SrHg₃Ru₄O₁₂ (C2/m) by r2SCAN meta-GGA => formation energy -1.1 eV per atom
CsSc₅Hf₂Se₆S₆ (C2/m) by r²SCAN+rVV10 => volume 27 Å³ per atom
InAlS2 (I4/mcm) by r²SCAN+rVV10 => density 3.76 g/cm³, energy above competing phases 80 meV/atom, cohesive energy 4.06 eV/atom
ScV₂O₄ (I4₁/amd) by r2SCAN meta-GGA => bulk modulus 189 GPa